## monoclinic ZrO₂(1̄11) hydroxylated to 4.5 bridged OH groups/nm², surface Zr atom (bonded to 6 O, and to O of the adsorbate; 1.8 Å below the adsorbate-free surface's top heavy atom) beside reacted acetylacetone (enol) (split into C5H7O2 (on Zr) and H (on O)), adsorbate coverage of 0.75 per nm²
PBEsol ΔSCF on r2SCAN+rVV10 geometries results
remark: its lab check passed, but had no case like this; its calibration, in a metal, may not carry over; other products may be lower; less sure for a transition metal in a compound
binding energy Eb of the zirconium 3d5/2 level with respect to the vacuum level of the surface without adsorbates (calibrated to one measured line): 185.90 eV